Calculated properties

Crystal & Symmetry & Case & Functional & Remark & Result \\
\hline
tin at the coincidence interface joining Ru(0001) to a graphene bilayer & - & one solute atom per 0.82 nm², matched at 13:16 surface cells, rotated by 13.9°, graphene strained by -1% and -1% & r2SCAN+rVV10 & the same calculation in r2SCAN missed its lab check; an idealized interface, with no sites tried inside the graphene & Rice-Wang change in the work of separation per solute atom (negative if embrittling) (solute on the Ru fracture surface) -0.97 eV; change in the work of separation per area (solute on the Ru fracture surface) -0.19 J/m² \\
amorphous Ga-Zn oxide (Ga:Zn = 1:2) & - & Zn atom (bonded to 4 O; 3.37 Å from the defect) at an O vacancy (charge 0; the missing O was bonded to 1 Ga and 2 Zn; nearest metals Zn at 1.3 Å, Ga at 1.6 Å, Zn at 2.2 Å, Zn at 3.4 Å and Ga at 3.4 Å) & DFT (r2SCAN) & such values missed their lab check; a learned potential made the glass & quadrupole coupling C_Q of ⁶⁷Zn -14.1 MHz; field-gradient asymmetry η 0.66 \\
cubic ordered Ga$_{0.875}$Al$_{0.125}$As & F-43m, no. 216 & Bi dopant on a Ga site (BiGa), an ordered alloy, on the 4a site with 4 As neighbours at a mean 2.46 Å & r2SCAN with HSE06 band edges & - & zero phonon line (hole capture at charge 0) 0.83 eV \\
zincblende gallium arsenide & - & complex formed by a N dopant on an As site and a S dopant on an As site (NAs–SAs), charge 0, spin 1/2, about Cs symmetry, nucleus: Ga with 4 As at 2.45 to 2.47 Å, 7.57 Å from the atom with the most spin & hybrid DFT (HSE06) & this charge is never the stable one; probably depends on the cell's size & net spin on the atom (in its Voronoi cell) 0.012 electrons; net s spin on the atom (in its PAW sphere) 0.006 electrons; net p spin on the atom (in its PAW sphere) 0.004 electrons; net d spin on the atom (in its PAW sphere) 0.001 electrons \\
a-In-Ga-O (cation ratio In:Ga = 1:5) & - & O atom (of a hydroxyl; neighbours Ga at 1.91 Å (which has 4 O), Ga at 1.97 Å (5 O); H at 0.999 Å; 1.0 Å from the defect) at interstitial H (charge +1; as a hydroxyl; nearest metals Ga at 2.3 Å, Ga at 2.4 Å, Ga at 2.5 Å, In at 3.1 Å and In at 3.2 Å) & LAK with a full core hole on r2SCAN geometries & such values missed their lab check; a learned potential made the glass & shift of the onset of the O K-edge absorption (relative to the same atom without the defect) 2.07 eV; shift of the centroid of the O K-edge absorption (relative to the same atom without the defect) 1.23 eV \\
a-Ga-Zn-O (cation ratio Ga:Zn = 2:1) & - & O atom (of a hydroxyl; neighbours Zn at 1.89 Å (which has 4 O), Zn at 1.89 Å (4 O); H at 0.992 Å; 0.99 Å from the defect) at interstitial H (charge +1; as a hydroxyl; nearest metals Zn at 2.3 Å, Ga at 2.4 Å, Zn at 2.5 Å, Ga at 2.7 Å and Ga at 3.2 Å) & LAK ΔSCF on r2SCAN geometries & a learned potential made the glass; includes a lasting rearrangement of the glass; without the cell's charged background, about 0.2 eV higher per unit of positive charge & core-level O 1s binding-energy shift (relative to its element's mean in the defect-free film) 0.82 eV \\
the reaction MoH2Cp2* + O* → MoH2(Cp)* + cyclo[CH(O)CHCHCHCH]* on Mo(111) & - & - & RPBE//rev-vdW-DF2 & an adsorbate's ring lies on the surface, and has nearly left its metal; the barrier may be far too high, as the path may not begin at the reactant's lowest pose; DFT didn't follow the whole path & activation barrier from the separately adsorbed reactants 2.03 eV \\
SiO$_2$ (amorphous, 4.1 surface F per nm²) & - & N atom (bonded to 2 C and Mo, and to Si of the surface) of intact adsorbed Mo(NtBu)2(NMe2)2, coverage 0.69 per nm² & PBEsol ΔSCF on r2SCAN+rVV10 geometries & not checked against measurements; one small patch, and a learned potential made the glass; the surface is metastable, as it has a lower form & core-level N 1s binding-energy shift (relative to N bonded to 2 C and Mo in gaseous Mo(NtBu)2(NMe2)2) 1.77 eV \\
pristine rutile SnO$_2$(110) & - & reaction Sn* + 2 B(CH3)3(g) → [2 B in Sn's place, with 2 CH3 adsorbed]* + Sn(CH3)4(g) at a top Sn atom (originally bonded to 5 O), 1.29 nm² cell & ωB97M-V//r2SCAN+rVV10 & not checked against measurements; a state may be metastable; sensitive to the slab's thickness & reaction energy of the conversion -3.76 eV \\
WC & P-6m2 & K on W's site, rich limits set by the pure elements or spontaneous vacancies, ignoring other compounds & optB86b-vdW on r2SCAN geometries & not checked against measurements; may not be converged with the cell's size & solution energy (W-rich, K from bulk K) 10.66 eV; solution energy (C-rich, K from bulk K) 10.17 eV \\
rutile germania & P4$_2$/mnm, no. 136 & complex formed by a Ga dopant on a Ge site and a Ga dopant on a Ge site (GaGe–GaGe), charge 0, spin 1, about Cs symmetry, nucleus: Ga with 6 O at 1.87 to 2.08 Å, part of the defect, 2.04 Å from the atom with the most spin & PBEsol on HSE06 geometries & not a gapped ground state in this method & quadrupole coupling eQVzz/h of ⁶⁹Ga 14.7 MHz; net spin on the atom (in its Voronoi cell) -0.007 electrons \\
polar orthorhombic Hf$_{0.5}$Zr$_{0.5}$O$_2$(111) thin film (space group Pca2_1) with platinum (111) top and bottom electrodes shorted together & - & 6 cation planes thick, ordered alloy, fcc Pt strained to fit the film, abrupt single-domain model, polarization counted from cubic fluorite, with Si in place of all the outermost cations at its top interface, at the bottom electrode & r2SCAN+rVV10 & this method missed its lab check; an electrode reconstructed; rough, as the potential in the film isn't linear; includes any change in the interface's bonding & change in the electron barrier on polarization switching (pointing away from the electrode minus toward it) -0.25 eV; effective screening length -0.056 Å \\
aqueous [MoO(SO4)(OH)(H2O)3] & - & distorted octahedral, doublet, ligand bound by 1 sulfuryl O; ligand, in any protonation state: sulfate & ωB97M-V/SMD//B3LYP-D4 with no outer waters & - & HOMO energy -9.394 eV; LUMO energy (may be a diffuse state) -0.583 eV; continuum solvation energy -303.4 kJ/mol; dipole moment 25.56 D \\
the reaction SiH2I2* → SiHI2* + H* on Si-terminated CoSi2(111) precovered with 2.7 Me-amd per nm² & - & 1.49 nm² cell, Me-amd: N,N'-dimethylacetamidinate & harmonic transition-state theory on rev-vdW-DF2 & this method missed its lab check on clean surfaces' barriers; the layer has a lower arrangement that the search missed; the barrier may be too low, as DFT didn't follow the whole path & log10 of the forward rate constant in s⁻¹ (200 °C) 8.1; log10 of the forward rate constant in s⁻¹ (300 °C) 8.8; log10 of the forward rate constant in s⁻¹ (400 °C) 9.4; log10 of the reaction probability per collision from the gas (300 °C, if the layer doesn't block it) -1.7 \\
atomic N on the mono-Br Si(100) 2×1 dimer surface & - & coverage 0.85 per nm² & r2SCAN+rVV10 & not checked against measurements; distant slab atoms move, so it may depend on the cell's size; a bond of the surface opens & adsorption energy (negative if bound) -4.60 eV; adsorption energy (against half a free N2 molecule) 0.19 eV \\
a-In-Ga-O (cation ratio In:Ga = 2:1) & - & O atom (bonded to 2 In and 1 Ga; 3.10 Å from the defect) at an O vacancy (charge +2; the missing O was bonded to 4 In; nearest metals In at 2.3 Å, In at 2.4 Å, In at 2.5 Å, In at 2.8 Å and In at 3.0 Å) & DFT (r2SCAN) & not checked against measurements; a learned potential made the glass; without the cell's charged background, about 0.2 eV higher per unit of positive charge; with the core hole its sign may differ & initial-state O 1s binding-energy shift (relative to its element's mean in the defect-free film) 0.25 eV; initial-state O 1s binding-energy shift (relative to the same atom without the defect) 0.13 eV \\
bare Al(111) substrate & - & ordered monolayer of the phosphonic acid C6H6F9O3P (R-PO(OH)2 → RPO3H* + ½ H2, R = 1H,1H,2H,2H-perfluorohexyl), 2.9 molecules per nm², 1 per cell & r2SCAN+rVV10 on rev-vdW-DF2 geometries & this kind of calculation missed its lab check; such changes were mostly too negative; a thicker slab binds a little more weakly & change in work function on coating -0.47 eV \\
amorphous In-Ga-Zn-O (In:Ga:Zn = 3:2:1) & - & O atom (bonded to 3 In and 1 Ga; 3.99 Å from the defect) at interstitial H (charge +1; as a hydroxyl; nearest metals Ga at 2.3 Å, Zn at 2.5 Å, Ga at 2.7 Å, In at 2.7 Å and Ga at 3.0 Å) & HSE06 on r2SCAN geometries & such values missed their lab check; a learned potential made the glass & quadrupole coupling C_Q of ¹⁷O 3.02 MHz \\
hexagonal Ta$_5$N$_6$ & P6$_3$/mcm, no. 193 & Bi dopant on a Ta site (BiTa), the lowest of the inequivalent sites & optB86b-vdW on r2SCAN geometries & not checked against measurements & solution energy (against bulk Bi and bulk Ta) 6.58 eV \\
complex of one oxygen vacancy and 2 hydrogen atoms near the interface of Al$_2$O$_3$ on Al$_{0.25}$Ga$_{0.75}$N(0001) & - & 0.8 Å into the amorphous Al2O3 from interface 1, the Ga face, (0001), of Al0.25Ga0.75N against Al2O3 & hybrid DFT (HSE06) & one site in one model & net spin moment (charge state +2) 0.00 μB \\
ordered Hf$_{0.5}$Zr$_{0.5}$O$_2$ & Pc, no. 7 & complex formed by an Al dopant on a Zr site and a H interstitial defect (Al$_{Zr}$–H$_{i}$), polar orthorhombic phase, Hf and Zr in alternate (001) planes, charge -1, spin 1/2, about C1 symmetry, nucleus: O with 2 Zr at 2.11 to 2.30 Å and 2 Hf at 2.13 to 2.17 Å, 2.3 Å from the atom with the most spin & r2SCAN on HSE06 geometries & this charge is never the stable one & quadrupole coupling eQVzz/h of ¹⁷O -1.06 MHz; net spin on the atom (in its Voronoi cell) 0.078 electrons \\
AlN(0001), with three F for every four top Al atoms & - & surface F atom (bonded to Al; 0.1 Å below the adsorbate-free surface's top heavy atom; F-Al 1.67 Å; one of 2 alike) beside intact adsorbed aniline, coverage 1.00 per nm² & r2SCAN ΔSCF on r2SCAN+rVV10 geometries & its lab check passed, but had no case like this; the slab has an unscreened polarization field; the slab's own field lowers the top's lines by roughly 0.55 eV against the substrate's; a bond of the surface opens & core-level F 1s binding energy (from the vacuum level of the adsorbate-free surface, calibrated to one measured line) 690.71 eV \\
SiH$_3$SiH$_2$ adsorbed on an IrSi(011) slab (axes b < a < c), Si-terminated and precovered with 7.6 Si per nm² & - & 1.57 nm² cell & optB88-vdW//rev-vdW-DF2 & the same calculation in rev-vdW-DF2 missed its lab check on clean surfaces & formation energy (against SiH4(g) and H2(g)) -0.88 eV \\
YAl3N4 & Cm & Pd on Y's site, an ordered alloy, with the pure elements as reservoirs & hybrid DFT (HSE06) & a hybrid suits this metal reservoir poorly; not checked against measurements & formation energy with Fermi level at valence band top (charge -2) 10.17 eV; formation energy with Fermi level at valence band top (charge -3) 13.84 eV \\
cubic Y2O3 & Ia-3 & Cl on O's site, net spin 0 μB at charge +1 and 1 μB at charge 0 & DFT (r2SCAN) & this method missed its lab check & transition level above valence band (+1/0) 4.10 eV; transition level below conduction band (+1/0) 0.58 eV \\
3C-SiC crystal (F-43m) with 3.0×10²¹ sulfur atoms per cubic centimeter incorporated on 6.25% of its silicon sites & - & periodic array of neutral dopants, at the undoped r2SCAN lattice, site symmetry 3m, no spin-orbit coupling & DFT (r2SCAN) & not checked against measurements; another form is close in energy, and other methods may prefer it; the conduction band edge is ill-defined & shift on doping of the fourth-lowest level into which the conduction band edge splits 2.054 eV; spectral weight of the fourth-lowest level into which the conduction band edge splits 8 % \\
a Si dangling bond (backed by three O) near the interface of SiO2 on Si(001) (model 3) & - & 3.6 Å into the amorphous SiO2 from interface 2, total charge 0, reaction: Si-H + NH3 → Si-NH2 + H2 & RPBE + transition-state theory with a kT/h prefactor & one path at one site in one model; the products have a lower arrangement; not checked against measurements & log10 of the zero-point-corrected reverse rate per second (at 125 °C) -6.4; log10 of the zero-point-corrected reverse rate per second (at 400 °C) 1.7 \\
cubic ordered Mg$_{0.75}$Cd$_{0.25}$Te & P-43m, no. 215 & Al interstitial defect (Al$_{i}$), an ordered alloy & G₀W₀@r2SCAN + r2SCAN+rVV10 relaxation energies & a lower state may be missing; spin-orbit coupling matters here, and is left out; a charge may not be stable; the host's gap may be too narrow; not converged with the cell's size; not checked against measurements & transition level above valence band (+1/0) 2.84 eV; transition level above valence band (0/-1) 2.76 eV \\
amorphous In-Ga-Zn-O (In:Ga:Zn = 5:1:6) & - & In atom (with a share of the trapped electrons; neighbours O at 2.10, 2.42, 2.48, 2.49 and 2.56 Å; nearest metal Zn at 2.52 Å; 2.66 Å from the defect) at interstitial H (charge -1; as a hydroxyl; nearest metals Zn at 2.3 Å, Zn at 2.6 Å, In at 2.7 Å, In at 2.9 Å and In at 2.9 Å) & LAK ΔSCF on r2SCAN geometries & not checked against measurements; a learned potential made the glass; it may ionize in a larger cell; metals trap two of the electrons, and in HSE06 such forms are almost never as stable as charge +1; includes a lasting rearrangement of the glass; without the cell's charged background, about 0.2 eV higher per unit of positive charge & core-level In 3d binding-energy shift (relative to its element's mean in the defect-free film) -0.17 eV \\
Hf(CH3O)(MeCp)2(NH3) adsorbed on Hf/N-terminated HfN(100) & - & - & optB88-vdW//rev-vdW-DF2 & the same calculation in rev-vdW-DF2 missed its lab check & formation energy (against Hf(s), CH4(g), H2O(g), NH3(g) and H2(g)) 8.05 eV \\
oxygen vacancy near the HfSiO$_4$/Si(001) interface & - & 2.7 Å into the amorphous HfSiO4 from interface 1, the upper (001) face of Si against HfSiO4, total charge 0, reaction: the O vacancy + H2 → 2 H on its cations & HISS + transition-state theory with a kT/h prefactor & one path at one site in one model; an end point may not be fully relaxed; more than one step, with one saddle converged; not checked against measurements & log10 of the zero-point-corrected forward rate per second (at 125 °C) 4.1; log10 of the zero-point-corrected forward rate per second (at 400 °C) 8.0 \\
gaseous GaCl2(NMe2) & - & name: dichloro(dimethylamido)gallium & binary-encounter-Bethe (BEB) theory on G0W0 levels//ωB97X-D3(BJ) & not checked against measurements & electron energy at the peak of the ionization cross section 74 eV \\